First-principles data

- monoclinic Ca₂CrRhO₆ (space group P2₁/c): r²SCAN+U magnitude of e²qQ/h at the Cr site 11.6 MHz, highest NQR transition frequency for Cr 6.09 MHz, rhodium electric field gradient (Vzz) 9.09 ×10²¹ V/m², Rh-site field-gradient asymmetry parameter 0.24
- testibiopalladite (PdSbTe): DFT (r2SCAN) magnitude of e²qQ/h at the Sb site 280 MHz, highest NQR transition frequency for Sb 83.9 MHz, tellurium electric field gradient (Vzz) 7.64 ×10²¹ V/m², Te-site field-gradient asymmetry parameter 0.00
- SrAu2O4 (space group I41/a): DFT (r2SCAN) magnitude of e²qQ/h at the O site 8.97 MHz, highest NQR transition frequency for O 2.50 MHz
- monoclinic GeSbCl (space group P2/m): r²SCAN+rVV10 magnitude of e²qQ/h at the Sb site 234 MHz, highest NQR transition frequency for Sb 70.3 MHz, chlorine electric field gradient (Vzz) 21.3 ×10²¹ V/m², Cl-site field-gradient asymmetry parameter 0.05, magnitude of e²qQ/h at the Cl site 42.1 MHz, highest NQR transition frequency for Cl 21.1 MHz
- CuCrO2 (space group P63/mmc): r²SCAN+U magnitude of e²qQ/h at the Cr site 5.18 MHz, highest NQR transition frequency for Cr 2.60 MHz, oxygen electric field gradient (Vzz) 2.71 ×10²¹ V/m², O-site field-gradient asymmetry parameter 0.05, magnitude of e²qQ/h at the O site 1.68 MHz, highest NQR transition frequency for O 0.502 MHz
- orthorhombic chromium(II) chloride (space group Pnnm): r²SCAN+U magnitude of e²qQ/h at the Cl site 19.0 MHz, highest NQR transition frequency for Cl 9.49 MHz
- cubic Y₃Fe₆Al₂ (space group Im3̄m): DFT (r2SCAN) magnitude of e²qQ/h at the Al site 4.73 MHz, highest NQR transition frequency for Al 1.42 MHz
- hexagonal Hf₂GaN (space group P6₃/mmc): DFT (r2SCAN) magnitude of e²qQ/h at the Ga site 61.0 MHz, highest NQR transition frequency for Ga 30.5 MHz, nitrogen electric field gradient (Vzz) -0.19 ×10²¹ V/m², N-site field-gradient asymmetry parameter 0.00, magnitude of e²qQ/h at the N site 0.093 MHz, highest NQR transition frequency for N 0.070 MHz
- tetragonal Mn₂Ni₃Zn (space group P4/mmm): DFT (r2SCAN) magnitude of e²qQ/h at the Zn site 3.71 MHz, highest NQR transition frequency for Zn 1.11 MHz
- orthorhombic BaZn₂Ti₂O₇ (space group Imm2): DFT (r2SCAN) magnitude of e²qQ/h at the Zn site 10.9 MHz, highest NQR transition frequency for Zn 3.09 MHz, titanium electric field gradient (Vzz) 4.95 ×10²¹ V/m², Ti-site field-gradient asymmetry parameter 0.66, magnitude of e²qQ/h at the Ti site 29.5 MHz, highest NQR transition frequency for Ti 6.04 MHz
- orthorhombic CaNi₂Si₃ (space group Cmcm): DFT (r2SCAN) magnitude of e²qQ/h at the Ni site 10.7 MHz, highest NQR transition frequency for Ni 5.56 MHz
- orthorhombic LaNi₂Al (space group Pmmn): DFT (r2SCAN) magnitude of e²qQ/h at the Ni site 27.9 MHz, highest NQR transition frequency for Ni 14.1 MHz, aluminum electric field gradient (Vzz) 3.15 ×10²¹ V/m², Al-site field-gradient asymmetry parameter 0.34, magnitude of e²qQ/h at the Al site 11.2 MHz, highest NQR transition frequency for Al 3.28 MHz